{"compound": "[Sr(C₂H₃O₂)(H₂O)₈]+ (solvent: water)", "system": "capped square antiprismatic, singlet, ligand bound by 1 carboxyl O; ligand, in any protonation state: acetate", "method": "ωB97M-V/SMD//B3LYP-D4 with no outer waters", "IAO charge on Sr [e]": 1.78, "intrinsic atomic orbital charge on the acetate ligand [e]": -0.79, "IAO charge per coordinated H2O (avg.) [e]": 0.00, "IAO charge on the most positive H [e]": 0.422}